Computed values

With BLYP+D3, we obtain for CdZnCl4 [C2/m] a bulk elastic modulus of 40 GPa.

With r2SCAN, we obtain for GeSiO4 [P321] (-1% biaxial strain in the (0001) plane) (remark: doubtful) a direction-averaged hole mass m_h (harmonic mean) of 2.171 mₑ.

Calculations on NaAgH2O2 [P21212] (+3% uniaxial strain along [100]) with PBEsol yield a longest Na bond length in the first coordination shell of 2.330 Å and an average transverse strain of -0.955 %.

Calculations on a two-dimensional crystal of MoS2 (+1.2% biaxial strain in its plane) with GLLB-SC yield a direction-averaged hole mass m_h (harmonic mean) of 1.918 mₑ.